Calculated properties

Calculations on gaseous SnH3(iPr) (name: trihydrido(isopropyl)tin) with ωB97M-V//ωB97X-D3(BJ) yield a cation ΔE_relax (neutral geometry → loosely bound fragments) of -1.09 eV.
Calculations on ScCd7 in Cmcm (r2SCAN structure, axes a < c < b) with r²SCAN yield a G/A (ballistic) across (001) of 0.426 ×10¹⁵ S/m², a G/A (ballistic) across (100) of 0.419 ×10¹⁵ S/m², a G/A (ballistic) across (010) of 0.437 ×10¹⁵ S/m², a G/A (ballistic) across (110) of 0.432 ×10¹⁵ S/m², a G/A (ballistic) across (101) of 0.424 ×10¹⁵ S/m² and a G/A (ballistic) across (011) of 0.452 ×10¹⁵ S/m².